First-principles data

Eu4B4O11F2 in C2/c by r2SCAN meta-GGA -> n(Eu 5d) per atom summed over filled states 1.0, normalized first moment of the occupied Eu 5d projected density of states about the VBM -3.38 eV, n(Eu 4f) per atom summed over filled states 6.2, normalized first moment of the occupied Eu 4f projected density of states about the VBM -1.04 eV, n(B 2p) per atom summed over filled states 1.0, normalized first moment of the occupied B 2p projected density of states about the VBM -5.11 eV
La-Sc-Mg compound La₆ScMg₅ in Cmmm by r2SCAN meta-GGA (remark: metallic, and in good metals electrons carry most of the heat) -> Pugh's ratio B/G 1.72, longitudinal speed of sound 3.72 km s⁻¹, sound velocity vT (shear mode) 2.13 km s⁻¹, Debye sound velocity vD 2.37 km s⁻¹, Debye temperature 223 K, minimum lattice contribution to the thermal conductivity 0.45 W/m·K